h-boron nitride, [1-100] axis strained uniaxially by +1.2%; GFN1-xTB (tight binding); total energy per atom referenced to zero strain: 3.142 meV per atom; uniaxial stress σ (positive in tension): 9.113 GPa